{"formula": "CsNaPdO₂", "sg": "C2/m, monoclinic", "xc": "HSE06", "remark": "doubtful", "direction-averaged hole mass mh (harmonic mean) [m_0]": 2.713}
{"formula": "PbSn₃Te₄", "sg": "Cmmm, orthorhombic", "xc": "HSE06", "remark": "doubtful", "direction-averaged hole mass mh (harmonic mean) [m_0]": 0.041, "experiment": "Pb0.25Sn0.75Te (alloy, NaCl type, Fm-3m): hole mass 0.316 m_e (6.5e+20 carriers per cm³, 77 K, susceptibility mass, p-type, Drude fit, infrared reflectivity)"}
{"formula": "YSc₄InN₆", "sg": "Pm, monoclinic", "xc": "PBEsol", "direction-averaged hole mass mh (harmonic mean) [m_0]": 0.417, "polycrystalline shear modulus in the Voigt-Reuss-Hill approximation [GPa]": 135.5, "Young's modulus E in the Hill approximation [GPa]": 330.3, "frequency of the highest optical mode at Γ in the computed cell [cm⁻¹]": 631.6, "mixing enthalpy with respect to P2/m Sc₅InN₆ and P2/m Y₅InN₆ [meV per atom]": 24.84, "Voigt-Reuss-Hill Poisson ratio ν_VRH": 0.219}
{"formula": "CsRbK₂OI₂", "sg": "I4mm, tetragonal", "xc": "PBEsol", "remark": "doubtful", "direction-averaged hole mass mh (harmonic mean) [m_0]": 1.840}
{"formula": "CaMg₂CdO₄", "sg": "Cmmm, orthorhombic", "xc": "WC", "direction-averaged hole mass mh (harmonic mean) [m_0]": 0.875}
{"formula": "tritin tetranitride", "sg": "Pnma, orthorhombic", "xc": "PBEsol", "remark": "doubtful", "direction-averaged hole mass mh (harmonic mean) [m_0]": 0.730}
{"formula": "LuNbS₄", "sg": "P2/c, monoclinic", "xc": "r2SCAN", "direction-averaged hole mass mh (harmonic mean) [m_0]": 0.460}
{"formula": "In₄Se₃S₃", "sg": "Cm, monoclinic", "xc": "LDA", "remark": "doubtful", "direction-averaged hole mass mh (harmonic mean) [m_0]": 0.888}
{"formula": "RbTaSI2Cl2", "sg": "C2", "xc": "rMGGAC", "remark": "doubtful", "direction-averaged hole mass mh (harmonic mean) [m_0]": 2.029}
{"formula": "AuAlS2", "sg": "Pccm", "xc": "rev-vdW-DF2", "direction-averaged hole mass mh (harmonic mean) [m_0]": 0.311, "polycrystalline shear modulus in the Voigt-Reuss-Hill approximation [GPa]": 16.74, "Young's modulus E in the Hill approximation [GPa]": 41.76, "structural energy difference relative to the R-3m form [meV per atom]": 59.69, "Voigt-Reuss-Hill Poisson ratio ν_VRH": 0.247}
{"formula": "CdTiWO₆", "sg": "P312, trigonal", "xc": "mTASK", "direction-averaged hole mass mh (harmonic mean) [m_0]": 1.001}
{"formula": "Y₂ScInN₄", "sg": "Cmmm, orthorhombic", "xc": "SCAN", "direction-averaged hole mass mh (harmonic mean) [m_0]": 0.416}
{"formula": "CaTlSbBr₂F₄", "sg": "C2, monoclinic", "xc": "TASK", "remark": "doubtful", "direction-averaged hole mass mh (harmonic mean) [m_0]": 1.194}
{"formula": "Cd₄S₂SeTe", "sg": "I-42m, tetragonal", "xc": "r2SCAN", "direction-averaged hole mass mh (harmonic mean) [m_0]": 0.276}
{"formula": "GaZn₂SbSO₅", "sg": "P1, triclinic", "xc": "LDA", "direction-averaged hole mass mh (harmonic mean) [m_0]": 1.078}
{"formula": "GaAlBP₃", "sg": "P3m1, trigonal", "xc": "MS1", "direction-averaged hole mass mh (harmonic mean) [m_0]": 0.296}
{"formula": "In4Al3N7", "sg": "R3m", "xc": "optB86b-vdW", "direction-averaged hole mass mh (harmonic mean) [m_0]": 0.360}
{"formula": "SrGe4O9", "sg": "C2", "xc": "PBEsol", "remark": "doubtful", "direction-averaged hole mass mh (harmonic mean) [m_0]": 3.543}
{"formula": "Ge2PtSe3S3", "sg": "Cm", "xc": "r2SCAN-L", "direction-averaged hole mass mh (harmonic mean) [m_0]": 0.484}
{"formula": "ZnCd₅S₄Te₂", "sg": "P1, triclinic", "xc": "PBEsol", "remark": "doubtful", "direction-averaged hole mass mh (harmonic mean) [m_0]": 0.197}
{"formula": "CsRbAsBr₅", "sg": "Imm2, orthorhombic", "xc": "r2SCAN+D3(BJ)", "direction-averaged hole mass mh (harmonic mean) [m_0]": 1.842, "frequency of the highest optical mode at Γ in the computed cell [cm⁻¹]": 276.7}
{"formula": "YTl₂BiS₄", "sg": "P2/m, monoclinic", "xc": "r2SCAN", "direction-averaged hole mass mh (harmonic mean) [m_0]": 0.447}
{"formula": "GaAlN2", "sg": "P3m1", "xc": "PBEsol", "direction-averaged hole mass mh (harmonic mean) [m_0]": 0.685}
{"formula": "Ba2AgAuO4", "sg": "C2/m", "xc": "r2SCAN+D4", "remark": "doubtful", "direction-averaged hole mass mh (harmonic mean) [m_0]": 1.404}